DFT results

When tetragonal MnAu5Al intermetallic in #123 is calculated with HSE12, the calculated E_gap is 0.00 eV.
We ran r2SCAN on monoclinic IrPt5 intermetallic in #12 (at p = 16 GPa) and found that its length of lattice vector a is 9.038 Å, its cell length b is 2.733 Å, its unit-cell edge length c is 7.720 Å, its crystal density is 22.47 g cm⁻³ and its mean NN distance is 2.702 Å.
When monoclinic lead cadmium tin selenide (Pb5CdSn2Se8) in #8 is calculated with PET-OMat-S (machine-learned potential) (remark: without LO-TO splitting), the highest phonon wavenumber at q = 0 (without LO–TO splitting) is 151 cm-1.
When monoclinic tungsten hafnium carbide (W2Hf2C3) in #12 is calculated with PET-OMat-S (machine-learned potential), the minimum optical phonon frequency ω_min at the Γ point (imaginary modes negative) is 118.0 cm-1.